Simulation summary

wurtzite GaN with 4.17% Zn and 2.08% Nb on the cation sublattice (zero stress, one Ga45Zn2NbN48 special quasirandom structure (SQS), single-domain) was studied in PBEsol (remark: not checked against measurements), where its elastic constant C11 equals 332 GPa, its elastic constant C12 equals 128 GPa, its elastic constant C13 equals 95 GPa, its elastic constant C33 equals 363 GPa and its elastic constant C44 equals 87 GPa.
Within r2SCAN+rVV10, germanium-doped tetragonal-phase ZrO2 (P42/nmc), doping level 25% of cation sites (relaxed lattice parameters and positions (zero stress), one Zr24Ge8O64 SQS, no configurational averaging) (remark: not checked against measurements; the tetragonal cell is distorted, and is tetragonal only on average) is found to have a mean electronic dielectric constant of 4.81.
the gas-phase reaction MoOCl4 + cyclo[CH2SiH2CH2SiH2] → MoO(CH2SiH2CH2SiH2Cl)Cl3 (second reactant: a molecular model of a carbosilane ring of two Si; surface modeled: a low-k organosilicate) was studied in PW6B95-D3(BJ)//ωB97X-D3(BJ) (ωB97X-V for some structures) (remark: not checked against measurements), where its ΔH‡(298 K) relative to separated reactants on the singlet surface equals 97.1 kJ/mol.
Hexamethyldisilazane adsorbed on a-HfO2 (6.7 OH/nm²) (supercell area of 1.19 nm²) was studied in transition-state theory on r2SCAN+rVV10 (remark: not checked against measurements; one patch of a glass that a learned potential made), where its Arrhenius activation energy for molecular desorption (250 °C) equals 1.01 eV, its log₁₀ of the Arrhenius prefactor for desorption of the intact molecule, in s⁻¹, at 250 °C equals 19.0, its base-10 logarithm of the rate constant for desorption of the intact molecule in s⁻¹ at 150 °C equals 7.0, its base-10 logarithm of the rate constant for desorption of the intact molecule in s⁻¹ at 250 °C equals 9.3, its base-10 logarithm of the rate constant for desorption of the intact molecule in s⁻¹ at 350 °C equals 10.8 and its base-10 logarithm of the rate constant for desorption of the intact molecule in s⁻¹ at 450 °C equals 11.9.
Within optB88-vdW//r2SCAN+rVV10, Mo(CO)6 adsorbed on a full inhibitor layer of CF3COOH (bound by CF3COOH + OH* → C2O2F3* + H2O; 3.4 per nm²), less one molecule per cell, on amorphous SiO2 with 4.1 OH per nm² (1.45 nm² cell) (remark: not checked against measurements; one patch of a glass that a learned potential made; the slab has a lower form) is found to have an energy change on adsorption of the intact molecule (negative if bound) of -0.81 eV.
SiCl adsorbed on Ru(0001) precovered with 15.7 Si per nm² (1.02 nm² cell) was studied in rev-vdW-DF2 (remark: the layer is metastable), where its sum of net atomic Bader charges over the adsorbate equals 0.13 e, its work function change upon adsorption, ΔΦ equals -0.16 eV and its upper end of the adsorbate's harmonic vibrational spectrum equals 565 cm⁻¹.
Within HSE06 (relaxed in HSE06), a self-trapped hole center in the peroxide configuration (q = +2) in amorphous In-Ga-Zn oxide (2:1:2 cation ratio) (residing within a few Å of an O atom with states at the top of the valence band, original first shell: 2 Zn at 1.85 and 1.90 Å, 1 In at 2.11 Å) (remark: a learned potential made the glass; not checked against measurements, and a related check on crystals missed; one site in one model; the glass itself moved as HSE06 relaxed it) is found to have a U_eff of -1.21 eV.
antipolar Pbca-HfO2 with 6.25% of the host cations replaced by aluminum and 1.56% of the oxygen sites left vacant to compensate (epitaxially strained to the (001) plane of the polar phase at -3% biaxial strain, in its own lowest-energy orientation, single Hf30Al2O63 SQS) was studied in r2SCAN+rVV10, where its volume per cation equals 32.12 Å³ and its in-plane film stress, averaged over the two in-plane directions (tensile > 0) equals -3.3 GPa.
One H2O molecule in hydrogenated amorphous carbon with 36 atomic percent hydrogen (simulated as C96H54) (within the 28-membered carbon ring at a single cell's bottleneck, centred 1.41 Å from the nearest atom of the undeformed glass, tightest contact 1.91 Å between H and C) was studied in PBE0-D3(BJ) on r2SCAN+rVV10 geometries (remark: not checked against measurements; the glass is a bond-switching model; for the intact gas, which may also react with the glass), where its overall permeation barrier along the optimal minimum-energy path (MEP) through the glass, referenced to the isolated gas species equals 0.99 eV and its diffusion energy barrier ΔE_diff (top of the easiest pathway through the glass, with the lowest-energy site as zero) equals 1.36 eV.
Within r2SCAN, a Ga atom (bonded to 4 O; 3.29 Å from the defect) at an O vacancy holding two H (charge +2; as one H on metal and a hydroxyl; the missing O was bonded to 2 In and 1 Ga; nearest metals Ga at 1.7 Å, In at 2.0 Å, In at 2.4 Å, Ga at 3.3 Å and Zn at 3.8 Å) in low-density a-InGaZnO4 (ρ = 4.75 g/cm³) (remark: such values missed their lab check; a learned potential made the glass) is found to have a ⁷¹Ga NMR quadrupolar coupling parameter C_Q of 33.6 MHz and an electric-field-gradient (EFG) asymmetry η of 0.32.
Within PBEsol on HSE06 geometries, Ga_Si–Fe_i in c-elemental silicon (charge 0, spin 3/2, about C3v symmetry, nucleus: Ga with 4 Si at 2.33 to 2.44 Å and 1 Fe at 2.49 Å, part of the defect, 2.49 Å from the atom with the most spin) (remark: the isotropic part lacks core polarization) is found to have an A_iso(⁶⁹Ga) of -10.1 MHz and a b(⁶⁹Ga) (axial hf term, A∥ = a + 2b) of -3.92 MHz.
AlH2(Me-amd) adsorbed on Al/Ni-terminated NiAl(110) (Me-amd: N,N'-dimethylacetamidinate) was studied in r2SCAN+rVV10//rev-vdW-DF2 (remark: the same calculation in rev-vdW-DF2 missed its lab check on binding energies), where its adsorption Gibbs free energy ΔG_ads(T, p) at T = 200 °C and p = 10 Pa, harmonic approximation equals -1.27 eV, its adsorption Gibbs free energy ΔG_ads(T, p) at T = 300 °C and p = 10 Pa, harmonic approximation equals -1.00 eV and its adsorption Gibbs free energy ΔG_ads(T, p) at T = 400 °C and p = 10 Pa, harmonic approximation equals -0.73 eV.